Computed values

methylated amorphous SiO₂ as a model for SiOCH, with 2.8 Si–CH₃ nm⁻² and 1.4 OH nm⁻², (dimethylamino)trimethylsilane adsorbed, 1.45 nm² of surface per supercell
functional: ωB97M-V//r²SCAN+rVV10
remark: not checked against measurements; one patch of a glass that a learned potential made; the slab may have a lower form
molecular adsorption energy (negative if bound): -0.82 eV

gas-phase reaction NH3 + SiCl(OSiH3)3 → HCl + Si(NH2)(OSiH3)3, second reactant: a molecular model of a chloride; surface modeled: silica
functional: r²SCAN-D4//ωB97X-D3(BJ)
remark: not checked against measurements; the saddle lies below the separated products
activation enthalpy at 298 K (from separated reactants, singlet path): 31.3 kJ/mol